At the DFT-PBEsol level, interstitial F in a stack of orthorhombic Hf0.5Zr0.5O2 between TiN(111) electrodes with 5.6 more O per nm² (1.6 Å into the electrode, measured from interface 1, 6.3×10¹³/cm²) (remark: one site in one model; the defect moves or rebonds away from this site; the oxide holds a little charge at the Fermi level; only its sign was checked against measurements) shows a shift of the electron barrier (positive if the effective work function rises) of 0.07 eV.

According to DFT-PBEsol, an O vacancy in a stack of monoclinic HfO2(010) between TiN(001) electrodes with 3.7 more O per nm² (2.0 Å from the electrode's outer plane at interface 1, at a site bonded to 2 Hf + 1 Ti, 9.4×10¹³ per cm²) (remark: one site in one model; only metastable here; includes a wider rearrangement of the stack; only its sign was checked against measurements) has a shift of the electron barrier (positive if the effective work function rises) of -0.29 eV.

At the DFT-HSE06 level, interstitial N in a metal/insulator/metal stack of amorphous Al2O3 between Mo(110) electrodes, with 6.2 more O per nm² (separation of 1.3 Å from the electrode's top atomic plane facing interface 1, areal concentration 8.9×10¹³ cm⁻²) (remark: one site in one model; the defect moves or rebonds away from this site; only its sign was checked against measurements) shows a shift of the electron barrier (positive if the effective work function rises) of 0.38 eV.